OFR2 gives Pd5Cu3 [P4/mmm] (strained +2.25% in shear between [100] and [001]) a D(E) averaged from about 0.2 eV below to about 0.2 eV above EF of 1.101 states/eV per atom.
GGA-PBEsol gives Sc2ZrCo3 [P4/mmm] a theoretical band gap of 0.00 eV.
r²SCAN predicts that Sr2Au4AgSn3 [P-4m2] (+1% biaxial strain in the (001) plane) has a lattice parameter a of 4.778 Å, a length of lattice vector c of 10.87 Å, a crystal density of 9.555 g/cm^3, an average distance from each atom to its closest neighbor of 2.885 Å, a shortest center-to-vertex distance in the Ag coordination polyhedron of 2.755 Å and a maximum distance from Ag to its first-shell neighbors of 2.755 Å.
BEEF-vdW predicts that Zr4CrN5 [R-3m] has a theoretical band gap of 0.00 eV.